| compound | space group | theory | result |
|---|---|---|---|
| Co2Fe3Th | P6/mmm | PBE | calculated density 9.62 g cm⁻³; formation energy ΔE_cp relative to the most competing phases 50 meV/atom; cohesive energy of the solid 5.27 eV per atom; electronic density of states at the Fermi level N(E_F) 1.23 per eV per atom |
| Au3Rb4Se3Br | P-6m2 | r2SCAN+rVV10 | calculated density 5.79 g cm⁻³; formation energy ΔE_cp relative to the most competing phases 104 meV/atom; cohesive energy of the solid 3.14 eV per atom |